{"formula": "N_O-H complex near the a-Al₂O₃/a-In₃GaZn₂O₈ interface", "case": "6.9 Å from interface 1 on the amorphous In₃GaZn₂O₈ side", "xc": "HISS", "remark": "one site in one model; a metastable level in HSE06; the glass itself may hold the carrier; includes a wider rearrangement of the stack; its depth differs with its charge; the same calculation in HSE06 missed its lab check", "transition level above valence band of amorphous In3GaZn2O8 (+3/+2) [eV]": 2.38}
{"formula": "an O vacancy with added N near the interface of amorphous HfO2 on amorphous In3GaZn2O8", "case": "6.4 Å into the amorphous In3GaZn2O8 from interface 1", "xc": "TASK", "remark": "one site in one model; the glass itself may hold the carrier; the defect moves or rebonds away from this site; includes a wider rearrangement of the stack; its depth differs with its charge; the same calculation in HSE06 missed its lab check", "transition level above valence band of amorphous In3GaZn2O8 (+5/+4) [eV]": 0.28, "transition level above valence band of amorphous In3GaZn2O8 (+4/+2) [eV]": 0.32}